Simulation summary

r2SCAN+rVV10 predicts that a free-standing (10-10) film of hexagonal La<sub>2</sub>O<sub>3</sub>, space group P-3m1, 4 cation layers thick (hkl for a 3.9 × 3.9 × 6.1 Å cell, 2×1 in-plane cell, +2 HF per face per 48 Å²) (remark: not checked against measurements) has a separation of cation layers 1 and 2 (layer 1 outermost, mean of the two faces) of 3.354 Å and a separation of cation layers 2 and 3 (layer 1 outermost, mean of the two faces) of 3.432 Å.

r2SCAN+rVV10 gives a slab model of the orthorhombic Pbcn Hf<sub>0.5</sub>Zr<sub>0.5</sub>O<sub>2</sub> (011) surface (free-standing, 8 cation layers) (indexed with a = 4.9 Å, b = 5.7 Å, c = 5.2 Å, alternating Hf/Zr layers, coverage of 2 H<sub>2</sub>O per 38 Å² surface cell on each side) (remark: not checked against measurements; it may have no barrier to the lower form; sensitive to the arrangement of H; only metastable) an interlayer spacing between cation layers 1 and 2 (numbered from the surface with the higher vacuum level) of 1.808 Å, an interlayer spacing between cation layers 2 and 3 (numbered from the surface with the higher vacuum level) of 1.926 Å, an interlayer spacing between cation layers 3 and 4 (numbered from the surface with the higher vacuum level) of 1.937 Å, an interlayer spacing between cation layers 4 and 5 (numbered from the surface with the higher vacuum level) of 1.895 Å, an interlayer spacing between cation layers 5 and 6 (numbered from the surface with the higher vacuum level) of 1.924 Å and an interlayer spacing between cation layers 6 and 7 (numbered from the surface with the higher vacuum level) of 1.908 Å.

r2SCAN+rVV10 gives a free-standing rutile (P42/mnm) GeO<sub>2</sub>(101) slab with 6 cation layers (2×1 lateral supercell (A = 46 Å²), top and bottom surfaces each carrying 6 H<sub>2</sub>O) (remark: not checked against measurements) a separation of cation layers 1 and 2 (layer 1 outermost, mean of the two faces) of 2.421 Å, a separation of cation layers 2 and 3 (layer 1 outermost, mean of the two faces) of 2.406 Å and a separation of cation layers 3 and 4 (layer 1 outermost, mean of the two faces) of 2.408 Å.